First-principles data

Crystal & Symmetry & Functional & Result \\
\hline
orthorhombic Ir3 Mg2 Ti1 & #65 & r2SCAN meta-GGA & resistivity times mean free path along worst axis 14.2 ×10⁻¹⁶ Ω m² \\
hexagonal As2 Mn1 Ti6 & #189 & r2SCAN meta-GGA & resistivity times mean free path along worst axis 42.9 ×10⁻¹⁶ Ω m²; spin polarisation of current 33 % \\
orthorhombic Pd1 Ru5 Zr6 & #71 & r2SCAN meta-GGA & resistivity times mean free path along worst axis 17.5 ×10⁻¹⁶ Ω m² \\
Sr2Pd3Zn4Al & P-4m2 & r2SCAN meta-GGA & resistivity times mean free path along worst axis 21.1 ×10⁻¹⁶ Ω m² \\
trigonal Ir1 Pd1 Ru1 & #156 & r2SCAN meta-GGA & resistivity times mean free path along worst axis 12.5 ×10⁻¹⁶ Ω m² \\
Sm-type dysprosium & - & r2SCAN meta-GGA & resistivity times mean free path along worst axis 48.8 ×10⁻¹⁶ Ω m² \\
tetragonal Se4 Sn1 Y5 & #87 & r2SCAN+rVV10 & resistivity times mean free path along worst axis 20.9 ×10⁻¹⁶ Ω m² \\
rhombohedral Hf3 N1 & #167 & r2SCAN meta-GGA & resistivity times mean free path along worst axis 22.0 ×10⁻¹⁶ Ω m² \\
tetragonal Co2 Pd1 Ti3 & #123 & r2SCAN meta-GGA & resistivity times mean free path along worst axis 106 ×10⁻¹⁶ Ω m² \\
monoclinic Al1 Ga3 Y2 & #8 & r2SCAN meta-GGA & resistivity times mean free path along worst axis 22.5 ×10⁻¹⁶ Ω m² \\
orthorhombic As1 Pt8 Sr2 & #38 & r2SCAN meta-GGA & resistivity times mean free path along worst axis 32.2 ×10⁻¹⁶ Ω m² \\
orthorhombic Al6 Ca1 Cu6 & #71 & r2SCAN meta-GGA & resistivity times mean free path along worst axis 16.7 ×10⁻¹⁶ Ω m² \\
Zr2MnOs3 & R-3m & r2SCAN meta-GGA & resistivity times mean free path along worst axis 15.2 ×10⁻¹⁶ Ω m²; spin polarisation of current -5 % \\
tetragonal Ba2 Ge4 Mg3 Zn1 & #115 & r2SCAN meta-GGA & resistivity times mean free path along worst axis 690 ×10⁻¹⁶ Ω m² \\
tetragonal Ba8 Pd5 Pt1 & #82 & r2SCAN meta-GGA & resistivity times mean free path along worst axis 55.3 ×10⁻¹⁶ Ω m² \\
hexagonal Al3 Hf3 Pd2 Pt1 & #174 & r2SCAN meta-GGA & resistivity times mean free path along worst axis 48.9 ×10⁻¹⁶ Ω m² \\